First-principles data

amorphous Ga-Zn oxide (Ga:Zn = 1:1), O atom (bonded to 2 Ga and 1 Zn; 3.98 Å from the defect) at an O vacancy holding one H (charge -1; as H on metal; the missing O was bonded to 1 Ga and 3 Zn; nearest metals Zn at 1.7 Å, Ga at 1.7 Å, Zn at 1.8 Å, Zn at 2.1 Å and Zn at 3.7 Å)
functional: r²SCAN
remark: not checked against measurements; a learned potential made the glass; it may ionize in a larger cell; metals trap two of the electrons; without the cell's charged background, about 0.2 eV higher per unit of positive charge; with the core hole its sign may differ
initial-state contribution to the O 1s binding energy shift from the average over O atoms in the defect-free film: -0.61 eV
initial-state oxygen 1s core-electron binding energy minus that of the same atom without the defect: -0.09 eV

clean Pd(111) single-crystal surface, ordered monolayer of the amine C8H19N (R-NH2 → RNH2*, R = octyl), 5.09 molecules per nm², 1 per cell
functional: optB88-vdW on rev-vdW-DF2 geometries
remark: not checked against measurements; r2SCAN+rVV10's magnetism here may be an artefact; noisy by about 0.05 eV
work function of the surface without the monolayer: 5.59 eV

IrSi (space group Pnma), Ni migration by the vacancy mechanism, on Ir's site, paired with a vacancy of Ir, axes b < a < c
functional: PBEsol on r2SCAN geometries
remark: not checked against measurements
vacancy–solute binding energy, positive for attraction: 0.03 eV

the gas-phase protolysis WO(OH)3F + H2O → WO(OH)4 + HF
functional: transition-state theory with Eckart tunneling on PBE0-D3(BJ)//ωB97X-D3(BJ)
remark: the same calculation in ωB97M-V missed its lab check on rates
log10 of the high-pressure-limit rate constant (cm³ molecule⁻¹ s⁻¹) at 100 °C: -16.1
log10 of the high-pressure-limit rate constant (cm³ molecule⁻¹ s⁻¹) at 200 °C: -15.5
log10 of the high-pressure-limit rate constant (cm³ molecule⁻¹ s⁻¹) at 300 °C: -15.2
log10 of the high-pressure-limit rate constant (cm³ molecule⁻¹ s⁻¹) at 400 °C: -14.9

polar o-HfO2 with 6.25% of the cations replaced by Ba and 3.12% of the O sites left vacant as compensation, (111) film at -2% biaxial strain, one quasi-random Hf30Ba2O62 cell
functional: r2SCAN+rVV10
V/N_cation: 32.96 Å³
d_polar, anion average, referenced to fluorite sites: 0.310 angstrom
(σxx + σyy)/2 with z along the plane normal, tensile positive: -8.2 GPa

4H-SiC, F_C-F_i complex, on the quasi-cubic site of C, net spin 1 μB at charge +1 and 0 μB at charge 0
functional: HISS
remark: this method missed its lab check
trap level Et − Ev (+1/0): 3.25 eV
trap depth Ec − Et (+1/0): 0.43 eV

gaseous Re((CH3)3CNH)Cl4
functional: ωB97X-D3(BJ)
molecular dipole moment: 5.08 D

extra hydrogen atom in an interstitial position near the Al2O3/SiC(0001) boundary (4H polytype), 0.4 Å into the amorphous Al2O3 from interface 2, the C face, (000-1), of 4H-SiC against Al2O3, bonded to 1 C at charge +1, bonded to 1 C at charge -1
functional: HSE
remark: one site in one model; a metastable level; the H stays a proton, with its electrons on the stack's own atoms; this method missed its lab check
ε(+1/0) − E_VBM, 4H-SiC: 2.43 eV
depth of the +1/0 charge transition level below the conduction band edge of 4H-SiC: 0.71 eV
(+1/0) charge transition level above the VBM of amorphous Al2O3: 4.83 eV
(+1/0) charge transition level below the CBM of amorphous Al2O3: 0.60 eV

wurtzite ZnO (space group P6_3mc), point defect S_i, in the lowest form on its migration path
functional: HSE
remark: a rival form or path lies close; not checked against measurements
minimum principal component of the elastic dipole tensor for q = 0 (positive = expansive): 14.8 eV
middle principal value of the elastic dipole tensor Pij at q = 0 (positive = expands the crystal): 15.8 eV
largest principal value of the elastic dipole tensor in charge state 0 (positive for lattice expansion): 19.2 eV

galena (PbS) (space group Fm-3m), point defect W_i
functional: r2SCAN+rVV10
remark: the spin is unsure; a lower state may be missing
number of singly occupied orbitals in the +6 charge state: 0.0
number of singly occupied orbitals in the +5 charge state: 1
number of singly occupied orbitals in the +4 charge state: 2

6-atom Sn cluster on the Ir(111) surface, unreacted with the surface
functional: GGA-PBEsol
remark: the same calculation in r2SCAN+rVV10 missed its lab check; a larger cell may hold a lower, longer shape
energy of the heaped or upright form relative to the flat-lying form: 1.96 eV

polar o-ZrO2 with 6.25% of the cations replaced by Nd and 1.56% of the O sites left vacant as compensation, (001) film at 0% biaxial strain, one quasi-random Zr30Nd2O63 cell, uniform polarization reversal through the tetragonal structure
functional: r2SCAN+rVV10
remark: not checked against measurements
transition-state energy for polarization switching, relative to the initial polar state: 39.4 meV per formula unit
energy of the switched state relative to the initial state, with the dopant sites unchanged: 29.7 meV per formula unit
Ps along c (ΔP/2): 46.6 μC/cm2

protolysis WO2Cl2 + CH3C(O)OH → WO2(CH3C(O)O)Cl + HCl (gas phase)
functional: transition-state theory with Eckart tunneling on PW6B95-D3(BJ)//ωB97X-D3(BJ)
remark: the same calculation in ωB97M-V missed its lab check on rates; a lower saddle may exist
log10 of the high-pressure-limit rate constant (cm³ molecule⁻¹ s⁻¹) at 100 °C: -18.8
log10 of the high-pressure-limit rate constant (cm³ molecule⁻¹ s⁻¹) at 200 °C: -18.0
log10 of the high-pressure-limit rate constant (cm³ molecule⁻¹ s⁻¹) at 300 °C: -17.4
log10 of the high-pressure-limit rate constant (cm³ molecule⁻¹ s⁻¹) at 400 °C: -16.9

beta-Ga2O3 (space group C2/m), Ti on Ga's site, charge 0, spin 1/2, on the Ga site with 6 O at a mean 2.00 Å, about Cs symmetry, nucleus: Ti with 6 O at 1.96 to 2.14 Å, part of the defect and with the most spin
functional: r2SCAN on HSE06 geometries
net spin within the atom's Voronoi cell: 0.870 electrons

AlOs (space group Pm-3m), point defect Sn_Os
functional: r²SCAN
partial charge on tin from Bader analysis: -0.35 e
μ(Sn): 0 μ_B
Ω_rel: 8.2 Å³
minimum Sn-Al distance: 2.77 angstrom
minimum Sn-Os distance: 2.95 angstrom

amorphous In-Ga oxide (In:Ga = 2:1), O atom (bonded to 3 In and 1 Ga; 3.14 Å from the defect) at interstitial H (charge +1; as a hydroxyl; nearest metals In at 2.4 Å, In at 2.4 Å, In at 2.7 Å, Ga at 2.7 Å and Ga at 2.9 Å)
functional: LAK on r2SCAN geometries
remark: such values missed their lab check; a learned potential made the glass
C_Q(¹⁷O): -1.87 MHz

the reaction COH* → CO* + H* on Al-terminated Ni2Al3(10-11)
functional: rev-vdW-DF2
remark: not checked against measurements
ΔEr (each adsorbed species calculated separately): -0.61 eV

SiH3Cl adsorbed on the N(CH3)2-precovered Si-terminated NbSi2(10-12) surface (3.9 N(CH3)2/nm²), 1.53 nm² cell
functional: rev-vdW-DF2
remark: this method missed its lab check on clean surfaces; an adsorbed state may be short-lived; it binds differently on the clean surface
adsorption energy penalty vs. the clean surface (positive = weaker binding): 0.68 eV

wurtzite BeO (space group P63mc), Ti migration by the vacancy mechanism, path: the lowest for long-range travel within one plane, on Be's site, paired with a vacancy of Be, charge 0
functional: GGA-PBEsol
remark: a rival form or path lies close; not checked against measurements
pressure derivative of the migration barrier, dE_m/dP: 3.6 Å³
dE_m/dε for in-plane biaxial strain, (001) plane (ε > 0 in tension): -221 meV/%
minimum strain derivative of the migration barrier over orientations, uniaxial stress along [100] (tensile strain positive): -154 meV/%
largest (most positive) strain coefficient of the migration energy among orientations, under uniaxial tension along [100]: -3 meV/%

MgO (space group Fm-3m), Re on Mg's site, net spin 1 μB at charge +4 and 2 μB at charge +3
functional: r²SCAN
remark: an unsure charge correction; one charge would lose its carrier to a band; such values missed their lab check
E(q = +4, Req of q = +3) − E(q = +4, Req of q = +4): 0.95 eV
S (q = +4, from the q = +3 geometry): 12
effective phonon energy ħΩ in charge state +4, along the +4/+3 configuration coordinate: 73 meV
E(q = +3, Req of q = +4) − E(q = +3, Req of q = +3): 1.04 eV
S (q = +3, from the q = +4 geometry): 13
effective phonon energy ħΩ in charge state +3, along the +4/+3 configuration coordinate: 72 meV

gaseous GeMe3(tBu), name: (tert-butyl)trimethylgermane
functional: G0W0@ωB97X-D3(BJ)//ωB97X-D3(BJ)
binding energy of occupied level 1 counted down from the HOMO, degenerate levels counted once: 9.3 eV
binding energy of occupied level 2 counted down from the HOMO, degenerate levels counted once: 10.4 eV
binding energy of occupied level 3 counted down from the HOMO, degenerate levels counted once: 11.7 eV
binding energy of occupied level 4 counted down from the HOMO, degenerate levels counted once: 13.0 eV
binding energy of occupied level 5 counted down from the HOMO, degenerate levels counted once: 13.5 eV
binding energy of occupied level 6 counted down from the HOMO, degenerate levels counted once: 13.8 eV

Cu (space group Fm-3m), randomly placed Rh atoms on Cu sites, 2.9 per 100 lattice sites
functional: r2SCAN on PBEsol geometries
N(EF): 0.29 states/(eV atom)

Ru(0001), with a quarter layer of O in hcp hollows (2×2), band of the bend of CH bonded to two C and Ru (the 2nd highest in wavenumber of 5 such; 2 modes per cell) at the reacting site after the step RuCp2 → C10H9Ru* + H* (RuCp2 dissociates at a C-H bond of a ring), 1.0 nm² cell
functional: GGA-PBEsol
remark: such values missed their lab check in r2SCAN+rVV10; the product may have lower forms
harmonic band position averaged over modes with intensities as weights: 1217 cm^-1

InAs (110) surface, otherwise clean, reaction AsH3(g) + CH3* → AsH2* + CH4(g) (exchange with a surface group; the molecule's H atom bonds to the surface group's C atom, and the rest of the molecule stays on the surface) at a surface In atom, a neighbouring As bears H, 1.57 nm² cell
functional: transition-state theory on rev-vdW-DF2//r2SCAN+rVV10
remark: not checked against measurements
base-10 logarithm of the per-site rate (s⁻¹, per free site) of barrier crossing from the gas at 1 Torr and 400 °C: -1.4
base-10 logarithm of the per-site rate (s⁻¹, per free site) of barrier crossing from the gas at 1 Torr and 550 °C: -0.8
base-10 logarithm of the per-site rate (s⁻¹, per free site) of barrier crossing from the gas at 1 Torr and 700 °C: -0.3
lg(k/s⁻¹), adsorbed state → TS, at 400 °C: 5.2
lg(k/s⁻¹), adsorbed state → TS, at 550 °C: 6.3
lg(k/s⁻¹), adsorbed state → TS, at 700 °C: 7.1